Calculated properties

Ti<sub>3</sub>Mo<sub>2</sub>Co (P4/mmm), (110)-oriented surface, 8.7 Å film by MACE-MPA-0 (machine-learned potential) → surface formation energy 2.13 J m⁻²
Y<sub>2</sub>Ni<sub>4</sub>CuAs<sub>3</sub> (P-4m2), neutral nickel on the arsenic site (5-fold site), 30-atom cell, from the pure elements by MS1 (remark: doubtful: it includes the strain energy of another functional's geometry) → defect formation enthalpy ΔH<sub>f</sub> 2.74 eV
LiCu<sub>3</sub>AgZn<sub>4</sub> (Imm2) by PBEsol → calculated E<sub>gap</sub> 0.00 eV
Ba<sub>2</sub>OsRhO<sub>6</sub> (R-3) by HSE06 → highest spin magnetic moment among all atomic sites 2.033 μ_B
Zr<sub>2</sub>WSi<sub>2</sub> (P4/mbm) by r²SCAN → lattice constant a 6.698 Å, c lattice constant 3.795 Å, volumetric mass density 8.240 g/cc, mean nearest-neighbor separation 2.562 Å, minimum atomic pair distance r<sub>min</sub> 2.425 Å
L12 TiPt<sub>3</sub> (Pm-3m), iron-on-platinum substitution, 1 in 24 by r²SCAN (remark: doubtful) → total magnetization of the cell 1.116 μ_B
Ta<sub>3</sub>VPt<sub>8</sub>Ni<sub>4</sub> (I222) by HSE06 → calculated E<sub>gap</sub> 0.00 eV
Ir<sub>2</sub>ZnAl (P4/mmm), neutral aluminum on the zinc site, 32-atom cell, from the pure elements by HSE06 (remark: doubtful: it includes the strain energy of another functional's geometry) → defect formation enthalpy ΔH<sub>f</sub> -1.98 eV
PtSTe (Pm), bismuth-on-tellurium substitution (site 1 of 4), 1 in 8 by r2SCAN+SOC (remark: doubtful: it includes the strain energy of another functional's geometry) → ΔE<sub>sub</sub> 0.16 eV
triclinic ordered BTe0.5Se0.5S (P-1) by PET-MAD-S 1.6+D3(BJ) (machine-learned potential) → formation enthalpy -0.25 eV/atom
La2Ni3Zn5 (P-4m2), neutral Ni interstitial, 30-atom cell by r²SCAN → density of electronic states g(E) within roughly 0.4 eV on either side of the Fermi level 0.614 states/eV per atom
Sc<sub>2</sub>AgZn (P4/mmm), hafnium-on-scandium substitution, 1 in 16 by HSE06 → density of electronic states g(E) within roughly 0.4 eV on either side of the Fermi level 0.557 states/eV per atom
CoPtGe<sub>4</sub> (R-3m), (11-20)-oriented surface, 6.1 Å film by r²SCAN → mean nearest-neighbor separation 2.397 Å, slab thickness between the outermost nuclei 4.216 Å, minimum atomic pair distance r<sub>min</sub> 2.353 Å
Zr<sub>5</sub>Al<sub>2</sub>Sb (Fmmm), bismuth-on-antimony substitution, 1 in 4 by PBEsol → ΔE<sub>sub</sub> 0.85 eV
RbAu<sub>2</sub>PSe<sub>4</sub> (I222), (010)-oriented surface, 16.0 Å film by LDA → IP 5.47 eV
TaNbWRu (F-43m), (110)-oriented surface, 9.0 Å film by r2SCAN+SOC → electron work function 4.63 eV
Sr5CaO6 (C2/m) by rigid-ion Morse (force field) → Voigt–Reuss–Hill shear modulus 44.45 GPa, Young's modulus E in the Hill approximation 112.8 GPa, Hill-averaged Poisson ratio 0.268, longitudinal wave velocity of the polycrystalline aggregate 5.386 km/s, S-wave velocity of the polycrystalline material 3.031 km/s, Debye temperature (elastic) 395.0 K
Ba<sub>2</sub>Cu<sub>2</sub>BiS<sub>5</sub> (C2/m) by optB88-vdW → density of electronic states g(E) within roughly 0.2 eV on either side of the Fermi level 0.493 states/eV per atom
SrMgPt<sub>2</sub>Sn (I-4m2), (100)-oriented surface, 6.5 Å film by PBEsol → electron work function 3.65 eV
Sr<sub>3</sub>Rh<sub>8</sub>B<sub>6</sub> (Fmmm), neutral rhodium vacancy (site 1 of 3), 34-atom cell, from the pure elements by PET-OMat-S (machine-learned potential) → defect formation enthalpy ΔH<sub>f</sub> 3.23 eV
Sc3FeGa3Sn2 (P-62m), neutral Fe-on-Sn antisite, 27-atom cell by PBEsol+DMFT → maximum long-time d-shell magnetic moment in the paramagnetic phase 0.992 μ_B, largest equal-time local magnetic moment of any d shell 1.951 μ_B
ZrPdSi (P-62m) by PBEsol+DMFT → maximum long-time d-shell magnetic moment in the paramagnetic phase 0.000 μ_B, largest equal-time local magnetic moment of any d shell 0.792 μ_B, quasiparticle mass renormalization 1.009
Ti<sub>4</sub>CrAlC<sub>2</sub> (P-6m2) by HISS → density of electronic states g(E) within roughly 0.4 eV on either side of the Fermi level 0.315 states/eV per atom, spin polarization ratio near the Fermi energy 34.22 %, highest spin magnetic moment among all atomic sites 4.416 μ_B
Zr<sub>2</sub>InAl (P4/mmm), (110)-oriented surface, 4.3 Å film by HSE06 → density of electronic states g(E) within roughly 0.2 eV on either side of the Fermi level 1.283 states/eV per atom